Formula & System & Functional & Remark & Bader charge on P at the site of attack [e] & Atoms-in-molecules (AIM) charge of the double bond's oxygen [e] & Partial charge (Bader) on the molecule's F [e] & Bader charge on the transferred H atom [e] \\
\hline
BPSG oxide with atomic ratios B/Si = 3/14 and P/Si = 2/14 (simulation cell Si$_{28}$B$_6$P$_4$O$_{75}$) & reaction P=O + HF → P(F)-OH of one molecule with one P=O bond, at one 1.45 Å bond picked as typical, with the attacked P bonded to O at 1.45, O at 1.57, O at 1.57 and O at 1.58 Å, and the double bond's O to P at 1.45 Å, the 2nd of 2 such, with the molecule beside it, before it reacts & r2SCAN+rVV10 & the glass is a bond-switching model & 3.77 & -1.47 & -0.81 & 0.76 \\